compound, symmetry, case, theory, remark, result
Ba₂La₄Rh₁₁, P3̄m1, -, GGA-PBE, -, heat of formation -0.48 eV per atom
three-coordinated O vacancy next to Nb and Sr dopants in HfO₂ (Δμ(O) = −2 eV), -, -, "r²SCAN (Freysoldt)", -, effective correlation energy U 0.527 eV; BE 2.25 eV
Ba₃BiBO₃(001) slab, P4̄2₁m, -, r²SCAN+rVV10, -, ionization energy 3.35 eV
LaMo₃B₃(221) slab, Pm3̄n, -, r²SCAN, perhaps lowered by a distortion, specific surface energy 1.24 J/m²
NaAlSi(001) slab, P4/nmm, -, r²SCAN+rVV10, -, WF 2.18 eV
YAl2Ge2, P-3m1, -, GGA-PBE, -, D_calc 4.54 g cm⁻³; E_hull (compound itself excluded from the hull) -19 meV per atom; energy of cohesion 4.13 eV per atom; density of states at the Fermi energy 0.30 per eV per atom
Ba₂SiTe₄, P2₁/m, -, "the study of doping limits (r²SCAN+rVV10, against HSE06's band edges)", -, E_pin(p-type) − E_VBM -0.21 eV
Al2As2O7, Cm, no spin, r²SCAN, -, calculated E_gap 3.03 eV
RePt, Pmma, -, GGA-PBE, -, heat of formation -0.06 eV per atom
ScCu2Al, Fm-3m, -, r²SCAN+rVV10, -, D_calc 5.71 g cm⁻³; E_hull (compound itself excluded from the hull) -19 meV per atom; energy of cohesion 4.49 eV per atom; density of states at the Fermi energy 0.36 per eV per atom
Cd(ClO3)2, Fdd2, -, r²SCAN+rVV10, -, net spin moment 0.00 μB per atom
InZrF7, P21, -, r²SCAN+rVV10, -, heat of formation -3.52 eV per atom
"Ag on Ag(100), at 207 K and 0.001 ML/s", -, -, PBE barriers and bonds in kinetic Monte Carlo, -, log10 of the island density in cm⁻² 12.76; uncovered fraction of the seed surface after depositing 1 ML 9.68 %
Ce2H(NH2)N2, Pm, -, r²SCAN+rVV10, -, D_calc 5.66 g cm⁻³; E_hull (compound itself excluded from the hull) 34 meV per atom; energy of cohesion 4.79 eV per atom
HfNi₂Ge₂, I4/mmm, -, r²SCAN, -, heat of formation -0.48 eV per atom
Ca₃Mg₃AlSi₂(112̄1) slab, P6̄2m, -, r²SCAN, "on the CaSi side of (11−21), nearest to Ca and Si", DFT-r2SCAN reaction barrier for H₂ dissociation from the adsorbed molecular precursor 0.00 eV; r²SCAN transition state energy for dissociative chemisorption of H₂ -0.13 eV
K₂BeO₂(111̄) slab, P2₁/c, -, r²SCAN, -, specific surface energy 0.39 J/m²
Rb2Pt3Tl4Pb, P6/mmm, -, r²SCAN, -, volume per atom 39.1 Å3/atom
TmNi4Au, F-43m, (111) surface, RPBE, -, DFT (RPBE) adsorption energy for C* 1.87 eV; DFT (RPBE) adsorption energy for O* -0.59 eV; ΔE_C* − ΔE_O* (RPBE) 2.47 eV
Au(100)|MgO|NiO|MgO at −0.4% strain, -, -, PBE+U, -, work function W 3.60 eV; ΔE_ord 75.9 meV; in-plane stress of the film -2.41 N/m; W_sep 0.358 J/m²
MgMnAu₄Zn₂(112̄0) slab, R3̄m, -, RPBE, -, DFT (RPBE) adsorption energy for H* 0.17 eV; RPBE E_ad(CO) -0.55 eV; RPBE-calculated ΔE_ads(H) − ΔE_ads(CO) 0.71 eV
Ba₃P₂, Pnma, -, r²SCAN+rVV10, -, D_calc 4.52 g cm⁻³; E_hull (compound itself excluded from the hull) 17 meV per atom; energy of cohesion 4.00 eV per atom
cubic double perovskite Ba₂ScTaO₆, -, -, "r²SCAN, with faces that PET-OMat relaxed and DFT didn't", -, "E_f of a 5 nm particle (ML-relaxed slabs, no DFT relaxation) -3.384 eV per atom"
"magnesium-doped CuAlO₂ containing 50 mol% CuGaO₂, with a dopant concentration of 10^20.14 cm⁻³, after growth in 10^−2 bar of hydrogen at 900 °C, copper share 1 and anion share 0.5 followed by annealing at 600 °C", -, -, r²SCAN, "hydrogen from H2 or its compound with the anion, whichever gives it the lower chemical potential", log₁₀ of the hole density in cm⁻³ 19.22; log₁₀ of the charge carried by compensating defects in e per cm³ 13.08